Relaxed structures from a DFT study of O on C's site at the double Shockley stacking fault (6,2) on (0001) in SiC (P63mc)

They can include metastable forms and reference structures, such as a clean host or a free molecule. Learned potentials proposed many of the starting structures, and made any amorphous part.

A guest at one site (C143OSi144), relaxed in r2SCAN:
288
Lattice="9.233 -5.3307 0 0 10.6614 0 -1.5388 0.8884 30.2153" pbc="T T T"
Si 4.621 -2.664 0.007
Si 7.698 -2.664 0.007
Si 0.004 0.002 0.007
Si 3.082 0.002 0.007
Si 6.16 0.002 0.007
Si 1.543 2.667 0.007
Si 4.621 2.667 0.007
Si 7.698 2.667 0.007
Si 0.004 5.332 0.007
Si 3.082 5.332 0.007
Si 6.159 5.332 0.007
Si 1.543 7.998 0.007
C 4.619 -2.665 1.896
C 7.696 -2.665 1.895
C 0.002 0 1.896
C 3.08 0 1.895
C 6.157 0 1.895
C 1.541 2.666 1.895
C 4.619 2.666 1.895
C 7.696 2.666 1.895
C 0.002 5.331 1.895
C 3.08 5.331 1.895
C 6.157 5.331 1.896
C 1.541 7.996 1.895
Si 7.696 -4.442 2.527
Si 3.079 -1.777 2.527
Si 6.157 -1.777 2.527
Si 1.541 0.889 2.527
Si 4.618 0.889 2.527
Si 7.696 0.889 2.527
Si 0.002 3.554 2.527
Si 3.079 3.554 2.527
Si 6.157 3.554 2.527
Si 1.541 6.219 2.527
Si 4.618 6.219 2.527
Si 0.002 8.885 2.527
C 6.155 -1.778 4.422
C 1.538 0.887 4.422
C 4.616 0.887 4.422
C 7.694 0.887 4.422
C 0 3.553 4.422
C 3.077 3.553 4.422
C 6.155 3.553 4.422
C 1.538 6.218 4.422
C 4.616 6.218 4.422
C 7.694 6.218 4.422
C 0 8.883 4.422
C 3.077 8.883 4.422
Si 7.693 -2.667 5.046
Si 3.077 -0.001 5.046
Si 6.154 -0.001 5.046
Si 1.538 2.664 5.046
Si 4.616 2.664 5.046
Si 7.694 2.664 5.046
Si -0.001 5.329 5.046
Si 3.077 5.329 5.046
Si 6.155 5.329 5.046
Si 1.538 7.995 5.047
Si 4.616 7.995 5.046
Si -0.001 10.66 5.046
C 7.691 -2.668 6.935
C 3.074 -0.002 6.934
C 6.152 -0.003 6.935
C 1.536 2.663 6.935
C 4.613 2.663 6.934
C 7.692 2.662 6.935
C -0.003 5.328 6.934
C 3.074 5.328 6.934
C 6.152 5.328 6.934
C 1.536 7.993 6.935
C 4.613 7.994 6.935
C -0.003 10.659 6.935
Si 4.612 -0.89 7.567
Si 7.691 -0.891 7.566
Si -0.003 1.774 7.566
Si 3.074 1.774 7.566
Si 6.152 1.774 7.566
Si 1.535 4.439 7.566
Si 4.613 4.439 7.565
Si 7.691 4.439 7.566
Si -0.003 7.104 7.567
Si 3.074 7.105 7.566
Si 6.152 7.105 7.566
Si 1.536 9.77 7.566
C 4.609 -0.891 9.463
C 7.689 -0.892 9.461
C -0.005 1.773 9.461
C 3.072 1.773 9.461
C 6.15 1.773 9.46
C 1.533 4.438 9.461
C 4.611 4.438 9.459
C 7.689 4.438 9.46
C -0.005 7.101 9.463
C 3.072 7.104 9.46
C 6.15 7.104 9.46
C 1.533 9.769 9.461
Si 7.688 -2.669 10.084
Si 3.07 -0.002 10.089
Si 6.149 -0.004 10.086
Si 1.534 2.662 10.086
Si 4.61 2.662 10.085
Si 7.689 2.66 10.085
Si -0.006 5.324 10.089
Si 3.072 5.326 10.085
Si 6.149 5.326 10.083
Si 1.533 7.992 10.086
Si 4.61 7.993 10.085
Si -0.005 10.656 10.084
C 7.685 -2.671 11.975
C 3.066 -0.001 11.983
C 6.148 -0.005 11.973
C 1.533 2.661 11.977
C 4.608 2.661 11.972
C 7.688 2.659 11.973
C -0.007 5.32 11.983
C 3.07 5.325 11.972
C 6.145 5.324 11.971
C 1.532 7.991 11.973
C 4.608 7.993 11.973
C -0.008 10.655 11.975
Si 6.146 -1.78 12.6
Si 1.523 0.889 12.605
Si 4.611 0.886 12.602
Si 7.686 0.882 12.603
Si -0.007 3.538 12.605
Si 6.148 3.545 12.599
Si 3.072 3.55 12.602
Si 1.535 6.215 12.602
Si 4.605 6.216 12.598
Si 7.682 6.212 12.59
Si -0.007 8.877 12.6
Si 3.069 8.879 12.603
C 6.148 -1.781 14.49
C 1.515 0.892 14.517
C 4.61 0.885 14.486
C 7.69 0.88 14.491
C -0.008 3.53 14.517
C 3.07 3.549 14.493
C 6.147 3.544 14.485
C 1.534 6.214 14.486
C 4.605 6.216 14.485
C 7.673 6.206 14.485
C -0.006 8.879 14.49
C 3.069 8.883 14.491
Si -0.036 1.755 15.049
Si 4.605 -0.887 15.119
Si 7.688 -0.891 15.116
Si 3.076 1.77 15.117
Si 6.15 1.771 15.119
Si 1.533 4.444 15.117
Si 4.616 4.441 15.115
Si 7.68 4.426 15.109
Si -0.003 7.096 15.119
Si 3.07 7.105 15.119
Si 6.135 7.102 15.109
Si 1.534 9.768 15.116
O -0.227 1.645 16.907
C 1.525 -0.861 17.001
C 4.62 -0.888 17.004
C 7.712 -0.916 17.001
C 3.118 1.751 16.985
C 6.17 1.77 17.006
C 4.63 4.449 16.993
C 7.685 4.437 16.997
C 1.537 4.489 16.985
C 0.003 7.109 17.004
C 3.079 7.123 17.006
C 6.147 7.101 16.997
Si 4.613 -2.656 17.635
Si 7.622 -2.652 17.637
Si 3.083 -0.001 17.627
Si 6.159 -0.007 17.637
Si 4.622 2.682 17.647
Si 7.701 2.656 17.635
Si 0.003 5.335 17.627
Si 3.095 5.326 17.647
Si 6.151 5.327 17.629
Si 1.536 8.002 17.637
Si -0.024 10.591 17.637
Si 1.94 2.896 17.798
C 4.628 -2.659 19.518
C 7.719 -2.675 19.491
C 0.005 0.025 19.491
C 3.085 0.007 19.516
C 6.168 0.001 19.518
C 4.642 2.662 19.531
C 7.706 2.671 19.518
C 0.01 5.332 19.516
C 6.162 5.334 19.518
C 3.088 5.353 19.531
C 1.547 8.005 19.518
C 1.545 2.668 19.574
Si 7.7 -4.44 20.147
Si 3.088 -1.773 20.147
Si 6.166 -1.772 20.132
Si 7.703 0.894 20.147
Si 3.106 3.569 20.137
Si 0.01 8.89 20.132
Si 1.546 0.894 20.15
Si 4.632 0.893 20.15
Si 0.009 3.556 20.15
Si 6.169 3.553 20.154
Si 1.551 6.229 20.15
Si 4.623 6.23 20.154
C 7.706 -4.436 22.029
C 3.089 -1.772 22.032
C 6.172 -1.774 22.024
C 1.55 0.891 22.033
C 4.627 0.891 22.035
C 7.704 0.895 22.032
C 0.009 3.56 22.033
C 3.097 3.564 22.039
C 6.168 3.562 22.038
C 1.547 6.226 22.035
C 4.63 6.225 22.038
C 0.011 8.896 22.024
Si 6.167 -3.549 22.665
Si 1.552 -0.883 22.665
Si 4.628 -0.885 22.662
Si 7.706 -0.881 22.665
Si 0.012 1.783 22.66
Si 3.09 1.785 22.663
Si 6.165 1.783 22.663
Si 1.553 4.448 22.663
Si 4.63 4.449 22.672
Si 7.705 4.449 22.665
Si 0.01 7.114 22.662
Si 3.088 7.112 22.663
C 6.167 -3.548 24.559
C 1.548 -0.885 24.558
C 4.628 -0.886 24.557
C 7.703 -0.883 24.558
C 0.009 1.782 24.556
C 3.087 1.781 24.558
C 6.164 1.782 24.558
C 1.548 4.447 24.558
C 4.628 4.448 24.564
C 7.705 4.448 24.559
C 0.009 7.115 24.557
C 3.087 7.112 24.558
Si 7.705 -4.437 25.183
Si 3.087 -1.773 25.182
Si 6.165 -1.772 25.184
Si 1.548 0.893 25.182
Si 4.625 0.892 25.182
Si 7.703 0.894 25.182
Si 0.009 3.558 25.182
Si 3.087 3.558 25.183
Si 6.165 3.559 25.185
Si 1.547 6.224 25.182
Si 4.627 6.224 25.185
Si 0.01 8.89 25.184
C 7.702 -4.439 27.072
C 3.085 -1.773 27.071
C 6.163 -1.773 27.072
C 1.546 0.892 27.071
C 4.624 0.891 27.071
C 7.702 0.892 27.071
C 0.007 3.557 27.071
C 3.085 3.557 27.072
C 6.163 3.557 27.073
C 1.546 6.223 27.071
C 4.624 6.223 27.073
C 0.007 8.888 27.072
Si 4.623 -2.662 27.704
Si 7.701 -2.662 27.704
Si 0.007 0.003 27.704
Si 3.084 0.003 27.703
Si 6.162 0.003 27.703
Si 1.546 2.668 27.703
Si 4.623 2.668 27.703
Si 7.701 2.668 27.704
Si 0.007 5.334 27.703
Si 3.084 5.334 27.703
Si 6.162 5.334 27.704
Si 1.546 7.999 27.703
C 4.621 -2.663 29.598
C 7.699 -2.663 29.598
C 0.005 0.002 29.598
C 3.082 0.002 29.597
C 6.16 0.002 29.598
C 1.543 2.667 29.598
C 4.621 2.667 29.598
C 7.699 2.667 29.598
C 0.005 5.332 29.597
C 3.082 5.333 29.598
C 6.16 5.333 29.598
C 1.544 7.998 29.598

A guest at one site (C143OSi144), relaxed in r2SCAN:
288
Lattice="9.233 -5.3307 0 0 10.6614 0 -1.5388 0.8884 30.2153" pbc="T T T"
Si 7.693 -2.666 0.005
Si 3.076 -0.001 0.006
Si 6.154 -0.001 0.005
Si 9.231 -0.001 0.005
Si 1.537 2.665 0.005
Si 4.615 2.665 0.006
Si 7.693 2.665 0.005
Si 3.076 5.33 0.005
Si 6.154 5.33 0.005
Si 9.231 5.33 0.005
Si 1.537 7.995 0.006
Si 4.615 7.995 0.005
C 7.695 -2.667 1.894
C 3.078 -0.002 1.894
C 6.156 -0.002 1.894
C 1.539 2.664 1.894
C 4.617 2.664 1.894
C 7.695 2.664 1.894
C 0 5.329 1.894
C 3.078 5.329 1.894
C 6.156 5.329 1.894
C 1.539 7.994 1.894
C 4.617 7.994 1.894
C 0 10.659 1.894
Si 6.156 -1.779 2.525
Si 1.54 0.886 2.526
Si 4.617 0.886 2.526
Si 7.695 0.886 2.525
Si 0.001 3.552 2.525
Si 3.078 3.552 2.526
Si 6.156 3.552 2.526
Si 1.54 6.217 2.526
Si 4.617 6.217 2.525
Si 7.695 6.217 2.525
Si 0.001 8.882 2.526
Si 3.078 8.882 2.526
C 6.158 -1.78 4.42
C 1.542 0.885 4.42
C 4.619 0.885 4.42
C 7.697 0.885 4.42
C 0.003 3.55 4.42
C 3.081 3.55 4.42
C 6.158 3.55 4.42
C 1.542 6.216 4.42
C 4.619 6.216 4.42
C 7.697 6.216 4.42
C 0.003 8.881 4.42
C 3.08 8.881 4.42
Si 7.697 -2.669 5.045
Si 3.081 -0.004 5.044
Si 6.159 -0.004 5.044
Si 1.542 2.662 5.045
Si 4.62 2.662 5.045
Si 7.698 2.662 5.045
Si 0.003 5.327 5.044
Si 3.081 5.327 5.045
Si 6.159 5.327 5.044
Si 1.542 7.992 5.045
Si 4.62 7.992 5.044
Si 0.003 10.658 5.045
C 7.7 -2.67 6.933
C 3.083 -0.005 6.933
C 6.161 -0.005 6.933
C 1.544 2.661 6.933
C 4.622 2.661 6.933
C 7.7 2.66 6.933
C 0.005 5.326 6.933
C 3.083 5.326 6.933
C 6.161 5.326 6.933
C 1.544 7.991 6.933
C 4.622 7.991 6.933
C 0.005 10.657 6.933
Si 4.622 -0.894 7.564
Si 7.7 -0.894 7.565
Si 0.006 1.772 7.565
Si 3.083 1.772 7.564
Si 6.161 1.772 7.565
Si 1.544 4.437 7.565
Si 4.623 4.438 7.566
Si 7.7 4.437 7.565
Si 0.005 7.102 7.566
Si 3.083 7.103 7.565
Si 6.161 7.102 7.565
Si 1.544 9.768 7.564
C 4.624 -0.895 9.457
C 7.702 -0.895 9.46
C 0.008 1.771 9.46
C 3.085 1.771 9.459
C 6.163 1.771 9.459
C 1.546 4.436 9.459
C 4.626 4.438 9.461
C 7.702 4.436 9.459
C 0.007 7.099 9.461
C 3.085 7.102 9.459
C 6.164 7.101 9.46
C 1.546 9.766 9.459
Si 4.625 -2.671 10.083
Si 7.702 -2.671 10.084
Si 3.087 -0.007 10.081
Si 6.163 -0.007 10.083
Si 1.547 2.66 10.083
Si 4.625 2.66 10.084
Si 7.702 2.659 10.084
Si 0.008 5.322 10.087
Si 3.086 5.325 10.084
Si 6.166 5.326 10.087
Si 1.546 7.989 10.084
Si 0.008 10.654 10.083
C 4.627 -2.672 11.97
C 7.703 -2.672 11.976
C 3.09 -0.009 11.97
C 6.165 -0.008 11.971
C 1.55 2.658 11.973
C 4.627 2.66 11.972
C 7.704 2.658 11.972
C 0.009 5.318 11.981
C 3.087 5.324 11.972
C 6.17 5.327 11.981
C 1.547 7.987 11.972
C 0.011 10.653 11.974
Si 7.713 -4.444 12.604
Si 6.163 -1.783 12.6
Si 1.552 0.879 12.589
Si 4.63 0.883 12.597
Si 7.7 0.882 12.6
Si 0.009 3.536 12.603
Si 3.089 3.548 12.598
Si 6.166 3.546 12.601
Si 1.549 6.211 12.601
Si 4.624 6.214 12.6
Si 0.009 8.875 12.598
Si 3.088 8.873 12.597
C 7.719 -4.441 14.515
C 6.165 -1.784 14.492
C 1.561 0.874 14.483
C 4.631 0.883 14.483
C 7.702 0.881 14.485
C 0.01 3.529 14.515
C 3.088 3.547 14.488
C 6.166 3.55 14.489
C 1.546 6.209 14.489
C 4.625 6.214 14.485
C 0.009 8.877 14.488
C 3.088 8.872 14.483
Si 0.037 1.753 15.046
Si 4.618 -0.891 15.114
Si 7.702 -0.889 15.115
Si 3.1 1.768 15.109
Si 6.165 1.772 15.116
Si 1.548 4.437 15.114
Si 4.629 4.441 15.117
Si 7.701 4.435 15.114
Si 0.005 7.095 15.117
Si 3.085 7.099 15.116
Si 6.16 7.098 15.115
Si 1.557 9.756 15.108
O 0.228 1.643 16.908
C 4.606 -0.885 16.993
C 7.697 -0.843 16.984
C 3.088 1.769 16.996
C 6.154 1.789 17.004
C 1.523 4.412 16.999
C 4.615 4.441 17.002
C 7.71 4.468 16.999
C -0.001 7.107 17.002
C 3.065 7.1 17.004
C 6.117 7.081 16.986
C 1.55 9.765 16.995
Si 4.611 -2.653 17.645
Si 3.085 -0.006 17.625
Si 6.14 -0.005 17.645
Si 1.613 2.674 17.637
Si 4.621 2.672 17.633
Si 7.7 2.669 17.635
Si -0.001 5.332 17.626
Si 3.076 5.322 17.635
Si 6.152 5.328 17.626
Si 1.534 7.986 17.633
Si 0.028 10.585 17.638
Si 7.312 -2.444 17.786
C -0.003 0.022 19.491
C 3.073 0.001 19.516
C 6.146 0.019 19.529
C 1.516 2.654 19.49
C 4.607 2.669 19.517
C 7.688 2.672 19.516
C -0.008 5.329 19.514
C 3.067 5.33 19.516
C 6.151 5.335 19.514
C 1.53 7.999 19.517
C 4.594 7.992 19.529
C 7.689 -2.665 19.568
Si 7.689 -4.439 20.149
Si 6.129 -1.764 20.137
Si 1.534 0.889 20.145
Si 7.684 0.896 20.148
Si -0.007 3.553 20.148
Si 3.07 3.556 20.131
Si 6.147 3.555 20.145
Si 1.532 6.222 20.145
Si 4.604 6.221 20.148
Si -0.007 8.887 20.13
Si 4.611 0.897 20.152
Si 3.066 8.882 20.152
C 3.068 -1.772 22.036
C 6.14 -1.769 22.037
C 1.53 0.892 22.027
C 4.605 0.892 22.036
C 7.689 0.892 22.033
C -0.006 3.558 22.031
C 3.064 3.554 22.023
C 6.147 3.556 22.031
C 1.531 6.223 22.031
C 4.609 6.22 22.033
C 7.686 6.22 22.031
C -0.008 8.894 22.023
Si 6.146 -3.549 22.662
Si 1.531 -0.885 22.663
Si 4.605 -0.884 22.67
Si 7.684 -0.885 22.662
Si -0.009 1.781 22.658
Si 3.069 1.779 22.663
Si 6.147 1.779 22.662
Si 1.529 4.447 22.663
Si 4.608 4.444 22.66
Si 7.684 4.445 22.663
Si -0.007 7.112 22.661
Si 3.071 7.111 22.662
C 4.608 -0.885 24.562
C 7.688 -0.886 24.557
C -0.007 1.779 24.554
C 3.069 1.78 24.557
C 6.149 1.779 24.557
C 1.533 4.445 24.557
C 4.608 4.443 24.555
C 7.688 4.444 24.557
C -0.006 7.112 24.555
C 3.071 7.11 24.557
C 6.149 7.109 24.557
C 1.531 9.776 24.557
Si 6.149 -1.775 25.182
Si 1.531 0.891 25.182
Si 4.609 0.891 25.183
Si 7.688 0.891 25.18
Si -0.006 3.556 25.181
Si 3.071 3.556 25.182
Si 6.149 3.555 25.181
Si 1.533 6.222 25.181
Si 4.61 6.221 25.18
Si 7.688 6.221 25.181
Si -0.007 8.887 25.182
Si 3.07 8.887 25.183
C 6.151 -1.776 27.07
C 1.534 0.89 27.07
C 4.612 0.89 27.071
C 7.69 0.89 27.069
C -0.004 3.554 27.069
C 3.073 3.555 27.07
C 6.151 3.555 27.069
C 1.534 6.22 27.069
C 4.612 6.22 27.069
C 7.69 6.22 27.069
C -0.005 8.885 27.07
C 3.072 8.885 27.071
Si 7.69 -2.665 27.702
Si 3.074 0.001 27.702
Si 6.151 0.001 27.701
Si 1.535 2.666 27.702
Si 4.612 2.667 27.702
Si 7.69 2.666 27.701
Si -0.004 5.331 27.701
Si 3.074 5.332 27.701
Si 6.151 5.332 27.701
Si 1.534 7.997 27.702
Si 4.612 7.997 27.701
Si -0.004 10.662 27.702
C 7.692 -2.666 29.596
C 3.076 0 29.596
C 6.153 0 29.596
C 1.537 2.665 29.596
C 4.615 2.665 29.596
C 7.692 2.665 29.596
C -0.002 5.33 29.596
C 3.076 5.33 29.596
C 6.153 5.33 29.596
C 1.537 7.995 29.596
C 4.614 7.995 29.596
C -0.002 10.661 29.596

A guest at one site (C143OSi144), relaxed in r2SCAN:
288
Lattice="9.233 -5.3307 0 0 10.6614 0 -1.5388 0.8884 30.2153" pbc="T T T"
Si 7.695 -2.669 0.007
Si 3.079 -0.004 0.007
Si 6.157 -0.004 0.007
Si 1.54 2.662 0.007
Si 4.618 2.662 0.007
Si 7.696 2.662 0.007
Si 0.001 5.327 0.007
Si 3.079 5.327 0.007
Si 6.157 5.327 0.007
Si 1.54 7.992 0.007
Si 4.618 7.992 0.007
Si 0.001 10.658 0.007
C 4.618 -2.666 1.895
C 7.696 -2.667 1.896
C 0.001 -0.001 1.895
C 3.079 -0.001 1.896
C 6.157 -0.001 1.896
C 1.54 2.664 1.896
C 4.618 2.664 1.896
C 7.696 2.664 1.895
C 0.001 5.33 1.896
C 3.079 5.329 1.896
C 6.157 5.33 1.896
C 1.54 7.995 1.895
Si 7.696 -4.443 2.527
Si 3.079 -1.778 2.527
Si 6.157 -1.778 2.527
Si 1.54 0.888 2.527
Si 4.618 0.888 2.527
Si 7.695 0.888 2.527
Si 0.001 3.553 2.527
Si 3.079 3.553 2.527
Si 6.157 3.553 2.527
Si 1.54 6.218 2.527
Si 4.618 6.218 2.527
Si 0.001 8.884 2.527
C 7.696 -4.441 4.422
C 3.079 -1.775 4.422
C 6.157 -1.775 4.422
C 1.54 0.89 4.422
C 4.618 0.89 4.422
C 7.695 0.89 4.422
C 0.001 3.555 4.422
C 3.079 3.556 4.422
C 6.157 3.556 4.422
C 1.54 6.221 4.422
C 4.618 6.221 4.422
C 0.001 8.886 4.422
Si 4.618 -2.663 5.047
Si 7.696 -2.663 5.046
Si 0.001 0.002 5.046
Si 3.079 0.002 5.046
Si 6.157 0.002 5.047
Si 1.54 2.667 5.046
Si 4.618 2.668 5.047
Si 7.695 2.668 5.046
Si 0.001 5.333 5.046
Si 3.079 5.333 5.047
Si 6.157 5.333 5.046
Si 1.54 7.998 5.046
C 4.618 -2.661 6.935
C 7.696 -2.661 6.935
C 0.001 0.005 6.935
C 3.079 0.005 6.934
C 6.156 0.004 6.935
C 1.54 2.67 6.935
C 4.618 2.67 6.935
C 7.695 2.67 6.934
C 0.001 5.335 6.934
C 3.08 5.335 6.935
C 6.157 5.335 6.934
C 1.54 8.001 6.934
Si 6.157 -3.549 7.567
Si 1.54 -0.883 7.567
Si 4.617 -0.883 7.567
Si 7.695 -0.884 7.566
Si 0.001 1.782 7.567
Si 3.079 1.782 7.567
Si 6.157 1.782 7.567
Si 1.54 4.447 7.566
Si 4.619 4.448 7.567
Si 7.696 4.448 7.566
Si 0.001 7.113 7.565
Si 3.079 7.112 7.567
C 6.157 -3.547 9.461
C 1.54 -0.881 9.461
C 4.616 -0.88 9.463
C 7.695 -0.881 9.461
C 0.001 1.784 9.462
C 3.079 1.784 9.461
C 6.157 1.784 9.46
C 1.541 4.45 9.461
C 4.62 4.45 9.463
C 7.696 4.45 9.461
C 0.001 7.115 9.459
C 3.079 7.115 9.46
Si 4.618 -2.658 10.086
Si 7.695 -2.658 10.085
Si 0.001 0.007 10.086
Si 3.077 0.009 10.089
Si 6.156 0.007 10.086
Si 1.541 2.673 10.085
Si 4.618 2.673 10.086
Si 7.696 2.673 10.085
Si 0.001 5.34 10.083
Si 3.08 5.338 10.085
Si 6.159 5.34 10.089
Si 1.539 8.004 10.085
C 4.618 -2.656 11.973
C 7.695 -2.654 11.975
C 0.001 0.008 11.977
C 3.074 0.012 11.983
C 6.155 0.009 11.973
C 1.541 2.676 11.975
C 4.618 2.675 11.973
C 7.696 2.675 11.972
C 0.001 5.344 11.972
C 3.081 5.34 11.973
C 6.162 5.343 11.982
C 1.539 8.006 11.972
Si 7.705 -4.428 12.605
Si 3.078 -1.771 12.602
Si 6.154 -1.766 12.6
Si 1.531 0.903 12.605
Si 4.617 0.899 12.603
Si 7.692 0.9 12.598
Si 0.001 3.568 12.591
Si 3.082 3.564 12.6
Si 6.158 3.56 12.602
Si 1.544 6.231 12.599
Si 4.619 6.23 12.603
Si 0.001 8.891 12.602
C 7.711 -4.423 14.517
C 3.078 -1.769 14.487
C 6.156 -1.768 14.49
C 1.525 0.908 14.517
C 4.614 0.897 14.491
C 7.692 0.901 14.484
C 0.001 3.578 14.485
C 3.08 3.563 14.49
C 6.158 3.562 14.487
C 1.544 6.232 14.485
C 4.622 6.228 14.491
C 0.001 8.894 14.493
Si 0.001 1.819 15.048
Si 6.155 -3.547 15.116
Si 1.545 -0.884 15.117
Si 4.611 -0.88 15.119
Si 7.691 -0.867 15.11
Si 3.081 1.785 15.116
Si 6.155 1.785 15.118
Si 7.691 4.448 15.117
Si 1.545 4.464 15.11
Si 4.625 4.451 15.119
Si 0.001 7.108 15.116
Si 3.081 7.116 15.118
O 0.001 2.038 16.91
C 6.188 -3.555 17.001
C 1.583 -0.911 16.985
C 4.618 -0.891 17.004
C 7.696 -0.877 16.997
C 3.046 1.776 17.001
C 6.145 1.768 17.006
C 4.618 4.439 17.004
C 7.655 4.421 16.987
C 1.54 4.453 16.998
C 0.001 7.095 16.995
C 3.09 7.098 17.006
Si 4.625 -2.665 17.637
Si 7.645 -2.606 17.639
Si 3.082 -0.004 17.628
Si 6.147 -0.002 17.635
Si 1.586 2.723 17.639
Si 4.611 2.666 17.636
Si 7.705 2.652 17.647
Si 0.002 5.337 17.627
Si 3.089 5.329 17.635
Si 6.154 5.327 17.628
Si 1.53 7.983 17.647
Si 0.003 10.215 17.789
C 7.715 -2.682 19.493
C 3.075 -0.009 19.516
C 6.156 -0.012 19.519
C 1.52 2.649 19.492
C 7.682 2.646 19.531
C 4.613 2.654 19.518
C 0.001 5.323 19.518
C 3.079 5.318 19.518
C 6.16 5.322 19.516
C 1.553 7.976 19.531
C 4.622 7.985 19.518
C 0.001 10.654 19.57
Si 6.157 -1.787 20.132
Si 4.618 0.878 20.147
Si 0.001 3.547 20.147
Si 3.079 3.543 20.133
Si 6.154 3.539 20.15
Si 4.616 6.209 20.147
Si 0.001 8.853 20.138
Si 1.538 0.88 20.15
Si 7.689 0.877 20.153
Si 1.547 6.208 20.153
Si 7.697 6.211 20.151
Si 3.082 8.869 20.15
C 6.162 -1.791 22.024
C 1.542 0.879 22.033
C 4.619 0.877 22.032
C 7.696 0.874 22.038
C 0.001 3.541 22.029
C 3.074 3.539 22.025
C 6.155 3.544 22.034
C 1.539 6.205 22.038
C 4.617 6.208 22.032
C 7.693 6.209 22.033
C 0.002 8.864 22.039
C 3.081 8.875 22.035
Si 4.62 -0.899 22.662
Si 7.696 -0.9 22.665
Si 0.001 1.765 22.66
Si 3.08 1.764 22.665
Si 6.158 1.766 22.664
Si 1.539 4.431 22.665
Si 4.616 4.431 22.662
Si 7.697 4.429 22.664
Si 0.001 7.093 22.672
Si 3.078 7.097 22.663
Si 6.156 7.095 22.665
Si 1.539 9.759 22.664
C 4.62 -0.898 24.557
C 7.696 -0.9 24.559
C 0.001 1.767 24.556
C 3.08 1.768 24.558
C 6.157 1.768 24.558
C 1.54 4.431 24.559
C 4.616 4.432 24.557
C 7.695 4.433 24.559
C 0.001 7.096 24.564
C 3.079 7.098 24.558
C 6.156 7.099 24.558
C 1.54 9.764 24.559
Si 6.157 -1.787 25.184
Si 1.54 0.879 25.183
Si 4.619 0.879 25.183
Si 7.695 0.878 25.185
Si 0.001 3.543 25.183
Si 3.079 3.544 25.184
Si 6.156 3.545 25.182
Si 1.54 6.209 25.185
Si 4.617 6.21 25.183
Si 7.696 6.21 25.182
Si 0.001 8.875 25.184
Si 3.08 8.876 25.182
C 6.157 -1.784 27.072
C 1.54 0.882 27.071
C 4.618 0.881 27.071
C 7.695 0.881 27.073
C 0.001 3.547 27.072
C 3.079 3.547 27.072
C 6.156 3.547 27.071
C 1.541 6.212 27.073
C 4.618 6.212 27.071
C 7.696 6.213 27.071
C 0.001 8.878 27.072
C 3.079 8.878 27.071
Si 7.696 -2.672 27.704
Si 3.079 -0.006 27.703
Si 6.156 -0.007 27.704
Si 1.54 2.659 27.704
Si 4.618 2.659 27.703
Si 7.695 2.659 27.703
Si 0.001 5.324 27.704
Si 3.079 5.324 27.704
Si 6.157 5.324 27.703
Si 1.54 7.99 27.703
Si 4.618 7.989 27.703
Si 0.001 10.655 27.703
C 7.696 -2.669 29.598
C 3.079 -0.004 29.598
C 6.157 -0.004 29.598
C 1.54 2.661 29.598
C 4.618 2.661 29.598
C 7.695 2.661 29.598
C 0.001 5.327 29.598
C 3.079 5.327 29.598
C 6.157 5.327 29.598
C 1.54 7.992 29.598
C 4.618 7.992 29.598
C 0.001 10.658 29.598
